Simulation summary

According to BEEF-vdW, antifluorite Be2B in Fm-3m (compare: mixture) has a DFT formation energy E_form (BEEF-vdW) of 0.048 eV/atom, a BEEF-vdW ensemble standard deviation of the formation energy of 0.113 eV/atom, an ensemble error estimate for the energy with respect to the mixture of competing phases of 68 meV atom⁻¹ and a fraction of the ensemble in which it is lower in energy than the mixture of competing phases of 9 %. As measured, it has a formation enthalpy of -16.7 kcal/mol (298 K).